Simulation summary

compound; system; method; remark; result
interfacial F in the Ir(111)/Si3N4(0001) coincidence interface (beta polymorph of Si3N4); substituting for Ir on the interface plane, one solute atom per 1.60 nm², matched at 25:3 surface cells, rotated by 30°, Si3N4 strained by 3.2% and 3.2%; r2SCAN; "not checked against measurements; an idealized interface, with no sites tried inside the Si3N4; the solute relaxes over 1 Å off that site"; segregation energy relative to a substitutional site in bulk Ir (negative = favorable segregation) -3.73 eV
Th at the Σ7 symmetric tilt GB with (321) boundary plane and [-111] rotation axis in fcc Ir; one segregated atom for every 0.83 nm² of boundary; RPBE; the same calculation in r2SCAN missed its lab check; solute binding energy at the most stable site relative to a substitutional site in bulk Ir, negative if bound -2.05 eV
S segregant at the N-terminated Ir(111)/TiN(111) coincidence interface; substituting for Ir 0.9 Å from the interface plane, one solute atom per 1.02 nm², matched at 16:13 surface cells, rotated by 13.9°, TiN strained by 0.8% and 0.8%; r2SCAN; "not checked against measurements; an idealized interface, with no sites tried inside the TiN"; segregation energy relative to a substitutional site in bulk Ir (negative = favorable segregation) -2.49 eV
aluminum at the coincidence interface joining Ir(111) to bcc Ta(110); substituting on the most open Ir site, one solute atom per 0.77 nm², matched at 6:5 surface cells, rotated by 19.5°, Ta strained by 0.8% and -1.3%; r2SCAN; "not checked against measurements; an idealized interface, with no sites tried inside the Ta"; segregation energy relative to a substitutional site in bulk Ir (negative = favorable segregation) 0.80 eV
W at the coincidence interface of Ir(111) with O-terminated α-quartz SiO2(0001); one solute atom per 0.83 nm², matched at 13:4 surface cells, rotated by 13.9°, SiO2 strained by -0.4% and -0.4%; r2SCAN; "not checked against measurements; an idealized interface, with no sites tried inside the SiO2; the partner has distorted"; solute binding energy at the most stable site relative to a substitutional site in bulk Ir, negative if bound -1.37 eV